Simulation summary

1. monoclinic HfO2 (P21/c), As on O's site, charge 0, spin 1/2, on the O site with 3 Hf at a mean 2.08 Å, about C1 symmetry, nucleus: Hf with 6 O at 2.06 to 2.28 Å and 1 As at 2.50 Å, 2.5 Å from the atom with the most spin: HSE (remark: this charge is never the stable one; the isotropic part lacks core polarization) ¹⁷⁷Hf Fermi contact hyperfine interaction 87.9 MHz, dipolar ¹⁷⁷Hf hyperfine coupling constant T (A∥ = a<sub>iso</sub> + 2T) 8.23 MHz